At the hybrid DFT (HSE06) level, YRu2GeP (I4mm) shows a computed bandgap of 0.00 eV.